DFT results

platinum fluoride (PtF2) [No. 136] by r²SCAN -> mean atomic volume 20.8 A^3/atom
Tl3PTeSe2 [No. 8] by HSE06 with spin-orbit coupling -> HSE06 spin splitting at the conduction band minimum 42 meV, HSE06+SOC band gap 0.93 eV, single-axis spin fraction at the valence band edge in HSE06 88 %, VBM spin splitting (HSE06) 13 meV, Rashba parameter at the valence band maximum (HSE06) 0.37 eV Å, offset of the smallest direct gap above the band gap from the HSE06 hybrid functional with spin-orbit interaction 0.16 eV